First-principles data

With rev-vdW-DF2//r2SCAN+rVV10, we obtain for the reaction O-H* + APTES → O-Si(OEt)2(C3H8N)* + EtOH (APTES = (3-aminopropyl)triethoxysilane) on methylated amorphous SiO2 with 2.8 Si-CH3/nm² and 1.4 OH/nm² (model of SiOCH) (1.45 nm² cell) (remark: r2SCAN+rVV10 missed its lab check on barriers; one patch of a glass that a learned potential made; the slab may have a lower form) an activation barrier relative to the adsorbed state of 1.13 eV and an energy of the transition state with respect to the separated reactants of -0.16 eV.

With ωB97M-V//r2SCAN+rVV10, we obtain for the reaction Si-H* + SiMe3Cl → Si-SiMe3* + HCl (ligand exchange on a hydrogen-ended surface) on Si(100)-2×1 with both atoms of every dimer capped by a single H (1.18 nm² cell) (remark: not checked against measurements) an Ea from the adsorbed state of 2.07 eV, an ETS − E(separated reactants) of 1.67 eV, a reverse reaction barrier relative to the adsorbed product state of 0.92 eV and an overall reaction barrier, maximum energy rise from any state to a subsequent state, including product desorption of 2.07 eV.